Computed values

formula; space group; functional; volume [Å³/atom]
Au4TeSe5; I4/m; MACE-MPA-0 (machine-learned potential); 22.1
HfV3; P4/nmm, #129; AM05; 15.1